compound & case & theory & remark & result \\
\hline
otherwise hydrogen-covered silicon (110) surface & reaction Si2H6(g) → SiH3* + SiH3* (dissociative adsorption) at two top atoms that surface each other across a trough (bare Si and bare Si), A = 1.25 nm² per surface cell & transition-state theory on rev-vdW-DF2//r²SCAN+rVV10 & r2SCAN+rVV10 missed its lab check on barriers; a barrierless path may exist & log10 of the rate constant of crossing the barrier in s⁻¹ (from the adsorbed state, 800 °C) 9.9 \\
H-covered Si(001)-2×1 with unrebonded SB steps & reaction H* + H* → H2(g) (recombinative desorption) at two neighbouring atoms of a step's edge (Si-H and Ge-H), A = 4.73 nm² per surface cell & transition-state theory on HSE06-D3(BJ)//r²SCAN+rVV10 & r2SCAN+rVV10 missed its lab check on barriers; a spin crossing wasn't calculated; a state with two lone dangling bonds may have a lower, spin-polarized form & log10 of the rate constant of crossing the barrier in s⁻¹ (400 °C) -2.2; log10 of the rate constant of crossing the barrier in s⁻¹ (600 °C) 1.6; log10 of the rate constant of crossing the barrier in s⁻¹ (800 °C) 4.0; log10 of the rate constant of crossing the barrier in s⁻¹ (1000 °C) 5.7 \\
NH$_2$-terminated α-cristobalite SiO$_2$(101) (4.9 groups per nm²) & reaction N-H* + AlMe3 → N-AlMe2* + CH4 (first ligand exchange), in-plane supercell area of 1.63 nm² & transition-state theory on HSE06-D3(BJ)//r²SCAN+rVV10 & r2SCAN+rVV10 missed its lab check on barriers; the surface is metastable, as it has a lower form & log10 of the rate constant of crossing the barrier in s⁻¹ (from the adsorbed state, 100 °C) -4.1; log10 of the rate constant of crossing the barrier in s⁻¹ (from the adsorbed state, 200 °C) -0.7; log10 of the rate constant of crossing the barrier in s⁻¹ (from the adsorbed state, 300 °C) 1.5; log10 of the rate constant of crossing the barrier in s⁻¹ (from the adsorbed state, 400 °C) 3.0 \\